{"formula": "trigonal KCu₃Se₂", "sg": "P3̄m1", "xc": "LDA", "remark": "doubtful: it relaxed to a cell whose proportions differ from the given one's by over 8%", "electron band mass [m_e]": 0.41}